With r2SCAN, we obtain for YCr2Al20 [Fd-3m] a logarithmic derivative of the magnetic moment with respect to volume of 3.02 and a bulk modulus (K) of 93.2 GPa.
With r2SCAN, we obtain for tetragonal MgTa4Ru5 [P4/mmm] a logarithmic derivative of the magnetic moment with respect to volume of 4.12 and a bulk modulus (K) of 210 GPa.